Simulation summary

| compound | space group | system | functional | remark | result |
|---|---|---|---|---|---|
| Si(CH3)2 adsorbed on Pt(111) | - | - | r2SCAN+rVV10//rev-vdW-DF2 | the same calculation in rev-vdW-DF2 missed its lab check | E_form (ref. CH₄(g), SiH₄(g), H₂(g)) -1.91 eV |
| near-interface C_Si in SiO₂/4H-SiC (polar faces) | - | 2.3 Å into the amorphous SiO2 from interface 2, the C face, (000-1), of 4H-SiC against SiO2, at a site bonded to 4 O, Fermi level at the VBM of 4H-SiC, against graphite and Si | DFT-HSE06 | one site in one model; includes a wider rearrangement of the stack; involves a charge that breaks a bond of the interface's own; not converged with the cell's size; not checked against measurements | formation energy of the defect with charge q = -1 10.26 eV; formation energy of the defect with charge q = -2 12.74 eV |
| Sc(Me-amd)Cp adsorbed on Sc/Si-terminated ScSi(010) (axes c < a < b) | - | Me-amd: N,N'-dimethylacetamidinate | r2SCAN+rVV10//rev-vdW-DF2 | the same calculation in rev-vdW-DF2 missed its lab check | formation energy relative to Sc(s), CH₄(g), NH₃(g) and H₂(g) 6.27 eV |
| CF3C(O)CC(CF)O adsorbed on Al/Cu-terminated θ-CuAl2(101) | - | - | optB88-vdW//rev-vdW-DF2 | the same calculation in rev-vdW-DF2 missed its lab check | formation energy w.r.t. H₂O(g) + CH₄(g) + HF(g) + H₂(g) 8.06 eV |
| Ru(CO)2 adsorbed on Ru/Si-terminated CsCl-type RuSi(110) precovered with 8.2 SiCl per nm² | - | supercell area of 0.97 nm² | RPBE//rev-vdW-DF2 | the same calculation in rev-vdW-DF2 missed its lab check on clean surfaces; the surface itself rearranges; the layer rearranges into a higher form than its reference, and a lower one may exist; the layer has a lower arrangement that the search missed; the search may have missed a lower arrangement of the layer; the layer is metastable | formation energy relative to Ru(s), CH₄(g), H₂O(g) and H₂(g) 4.96 eV; ΔE_ads relative to the clean surface (positive = weaker adsorption) 1.26 eV |
| Hf(HN(CH3)2)(N(CH3)2)(NH2)Cp adsorbed on Hf/N-terminated HfN(100) | - | - | optB88-vdW//rev-vdW-DF2 | the same calculation in rev-vdW-DF2 missed its lab check; some starts fell apart, so it may be short-lived | formation energy relative to Hf(s), CH₄(g), NH₃(g) and H₂(g) 3.99 eV |
| NH₂ adsorbed on the Rh (100) facet | - | - | rev-vdW-DF2 | this method missed its lab check | formation energy ΔEf with respect to gaseous NH₃ and H₂ -0.82 eV |
| CHOH adsorbed on Ru(101̄5) precovered with 2,3-dimethylbutadiene at 1.2 molecules per nm² | - | 1.69 nm² cell, dmbd: 2,3-dimethylbutadiene | optB88-vdW//rev-vdW-DF2 | the same calculation in rev-vdW-DF2 missed its lab check on clean surfaces | E_form (ref. CH₄(g), H₂O(g), H₂(g)) 0.73 eV |
| CH₂OH on O-precovered Ir(111) (9.7 O/nm²) | - | supercell area of 1.03 nm² | r2SCAN+rVV10//rev-vdW-DF2 | the same calculation in rev-vdW-DF2 missed its lab check on clean surfaces; the layer rearranges into a higher form than its reference, and a lower one may exist; the search may have missed a lower arrangement of the layer | E_form (ref. CH₄(g), H₂O(g), H₂(g)) 1.22 eV; ΔE_ads relative to the clean surface (positive = weaker adsorption) 0.54 eV |
| O vacancy near the SiO₂/strained-Si₀.₇₅Ge₀.₂₅(110) interface, strain set by Si | - | depth 4.3 Å in a-SiO₂ from interface 1, 2-fold Si-coordinated site, EF = EV(Si₀.₇₅Ge₀.₂₅), O₂ molecule as reference | HISS | one site in one model; not checked against measurements | formation energy of the defect with charge q = +2 8.71 eV; formation energy of the defect with charge q = +1 8.35 eV; formation energy of the defect with charge q = 0 5.87 eV |
| RhAl | #221 | neutral aluminum vacancy (V(Al)) | DFT-r2SCAN | not checked against measurements | defect formation energy with the Al chemical potential set to bulk Al 2.13 eV |
| interstitial H in amorphous SnO2 | - | mean over 12 sites with 1 Sn around the site, Fermi level at the conduction band minimum, against ½H2 | DFT-HSE06 | a learned potential made the glass; not checked against measurements | E_f (q = -1, hydride only at q = -1) 1.63 eV |
| interstitial F near the interface of amorphous SiO2 on amorphous InGaZnO4 | - | 1.7 Å into the amorphous InGaZnO4 from interface 2, bonded to 1 Ga + 1 Zn at charge +1, bonded to 1 In + 1 Zn at charge -1, Fermi level at the VBM of amorphous InGaZnO4, against F2 molecules | HISS | one site in one model; includes a wider rearrangement of the stack; the defect moves or rebonds away from this site; not checked against measurements | formation energy of the defect with charge q = +1 -2.64 eV |
| AlH(CH₃)₂Cl* on Al/Cu-terminated η2-CuAl(001), Miller indices in the b < c < a setting | - | - | r2SCAN+rVV10//rev-vdW-DF2 | the same calculation in rev-vdW-DF2 missed its lab check | formation energy relative to Al(s), CH₄(g), HCl(g) and H₂(g) -1.76 eV |
| O interstitial near the amorphous Al₂O₃/monolayer MoS₂ interface | - | 5.5 Å into the amorphous Al2O3 from interface 1, bonded to 2 Al + 1 O at charge +1, bonded to 3 Al at charge -2, Fermi level at the VBM of monolayer MoS2, against O2 molecules | r2SCAN+rVV10 | one site in one model; not checked against measurements | formation energy of the defect with charge q = +1 0.41 eV; formation energy of the defect with charge q = 0 0.23 eV |
| Co(CH₂CHCH)(CO)₃* on Co/Si-terminated CoSi₂(110) | - | - | r2SCAN+rVV10//rev-vdW-DF2 | the same calculation in rev-vdW-DF2 missed its lab check | formation energy relative to Co(s), CH₄(g), H₂O(g) and H₂(g) 8.11 eV |
| O interstitial near the amorphous HfO₂/monolayer WSe₂ interface | - | 0.1 Å into the monolayer WSe2 from interface 1, bonded to 1 Hf + 1 Se at charge 0, bonded to 3 Hf at charge -2, Fermi level at the VBM of monolayer WSe2, against O2 molecules | r2SCAN+rVV10 | one site in one model; includes a wider rearrangement of the stack; not converged with the cell's size; not checked against measurements | formation energy of the defect with charge q = 0 -0.55 eV; formation energy of the defect with charge q = -1 -0.18 eV |
| interstitial O close to the interface of Al₂O₃ on the As-terminated (001) surface of In₀.₅Ga₀.₅As | - | 3.1 Å into the In0.5Ga0.5As from interface 1, the upper As-terminated (001) face of In0.5Ga0.5As against Al2O3, bonded to 1 As + 1 Ga at charge 0, bonded to 1 Al + 1 Ga at charge -2, Fermi level at the VBM of In0.5Ga0.5As, against O2 molecules | HISS | one site in one model; not checked against measurements | formation energy of the defect with charge q = 0 -1.56 eV |
| atomic H adsorbate on Si-terminated PtSi(011), indexed with b < a < c, with a preadsorbed I density of 6.3 per nm² | - | supercell area of 1.58 nm² | r2SCAN+rVV10//rev-vdW-DF2 | the same calculation in rev-vdW-DF2 missed its lab check on clean surfaces; the surface itself rearranges | formation energy referenced to gas-phase H₂ 0.01 eV; ΔE_ads relative to the clean surface (positive = weaker adsorption) 0.83 eV |
| H interstitial near the Si(001) interface with Si₂N₂O | - | d = 0.1 Å from interface 2 into the a-Si₂N₂O, q = +1: bonded to 1 N, q = -1: bonded to 1 Si, Fermi level at the valence-band maximum of Si, relative to H₂ molecules | DFT-HSE06 | one site in one model; not checked against measurements | formation energy of the defect with charge q = 0 1.15 eV |
| AlClF adsorbed on Al/Ru-terminated RuAl(110) | - | - | optB88-vdW//rev-vdW-DF2 | the same calculation in rev-vdW-DF2 missed its lab check | formation energy relative to Al(s), HCl(g), HF(g) and H₂(g) -4.28 eV |
| O-vacancy defect near the interface of an amorphous ZrO₂ film on amorphous SiO₂ | - | interface 2, depth 2.7 Å into a-SiO₂, first shell of 2 Si, Fermi energy at the a-ZrO₂ VBM, molecular O₂ as reference | DFT-HSE06 | one site in one model; not converged with the cell's size; not checked against measurements | formation energy of the defect with charge q = +2 -0.23 eV; formation energy of the defect with charge q = +1 3.34 eV |
| COOH adsorbed on Mo(321) precovered with 10.8 F per nm² | - | 1.11 nm² cell | RPBE//rev-vdW-DF2 | the same calculation in rev-vdW-DF2 missed its lab check on clean surfaces; the layer rearranges into a higher form than its reference, and a lower one may exist | E_form (ref. H₂O(g), CH₄(g), H₂(g)) 2.75 eV; ΔE_ads relative to the clean surface (positive = weaker adsorption) 1.53 eV |
| F on O's site in amorphous In-Zn oxide (In:Zn = 2:1) | - | at an O site originally bonded to In at 2.05 Å, In at 2.11 Å, In at 2.13 Å, Fermi level at the conduction band minimum, against ½F2 and ½O2 | HISS | a learned potential made the glass; not checked against measurements; one site in one model; includes a lasting rearrangement of the glass | formation energy at charge +1 -0.95 eV |
| Cl at an interstitial site in low-density amorphous InGaZnO₄, ρ = 5.53 g cm⁻³ | - | where at charge -1 it settles as chloride, Cl forming 2.23 Å and 2.44 Å bonds to Zn, Fermi level at the bottom of the conduction band, ½Cl₂ as the reference state | DFT-r2SCAN | a learned potential made the glass; not checked against measurements; one site in one model | formation energy at charge -1 -1.62 eV |
| SiH3SiHSiH3 adsorbed on Ni-terminated δ-Ni2Si(100) (axes b < a < c) precovered with 13.4 Si per nm² | - | 1.05 nm² cell | rev-vdW-DF2 | this method missed its lab check on clean surfaces; the surface itself rearranges | formation energy ΔEf with respect to gaseous SiH₄ and H₂ -1.21 eV |
| interstitial O near the interfaces of HfO₂ on an interfacial SiO₂ layer on Si(110) | - | 1.6 Å into the amorphous HfO2 from interface 3, the second interface of SiO2 with HfO2, bonded to 2 Hf + 1 O at charge 0, bonded to 3 Hf at charge -2, Fermi level at the VBM of Si, against O2 molecules | DFT-HSE06 | one site in one model; the defect moves or rebonds away from this site; not checked against measurements | formation energy of the defect with charge q = -2 0.19 eV |
| Ni(tmeda) adsorbed on Ni/Si-terminated NiSi(010) (axes b < a < c) | - | tmeda: tetramethylethylenediamine | r2SCAN+rVV10//rev-vdW-DF2 | the same calculation in rev-vdW-DF2 missed its lab check | formation energy relative to Ni(s), CH₄(g), NH₃(g) and H₂(g) 3.84 eV |
| F_O in amorphous In-Ga-Zn-O (In:Ga:Zn = 2:1:3) | - | in place of an O atom that was bonded to Zn at 1.88 and 1.92 Å and In at 2.04 Å, Fermi level at the bottom of the conduction band, with 1/2 F₂ and 1/2 O₂ as references | DFT-HSE06 | a learned potential made the glass; not checked against measurements; one site in one model; includes a lasting rearrangement of the glass | formation energy at charge +1 -1.19 eV |
| surface-bound CHNH on aluminum-terminated NiAl(100) | - | - | optB88-vdW//rev-vdW-DF2 | the same calculation in rev-vdW-DF2 missed its lab check | E_form (ref. CH₄(g), NH₃(g), H₂(g)) -0.29 eV |
| O vacancy near the HfO₂/Ga-terminated GaAs(001) interface | - | 4.4 Å into the amorphous HfO2 from interface 2, the lower cation-terminated (001) face of GaAs against HfO2, at a site bonded to 3 Hf, Fermi level at the VBM of GaAs, against O2 molecules | DFT-r2SCAN | one site in one model; not checked against measurements | formation energy of the defect with charge q = +1 5.08 eV; formation energy of the defect with charge q = 0 6.61 eV |
| single O vacancy near where noncrystalline Al₂O₃ meets the (112̄0) face of ZnO | - | 0.5 Å into the amorphous Al2O3 from interface 1, at a site bonded to 2 Al + 1 Zn, Fermi level at the VBM of ZnO, against O2 molecules | DFT-r2SCAN | one site in one model; a lower structure may be missing; not checked against measurements | formation energy of the defect with charge q = +2 0.98 eV |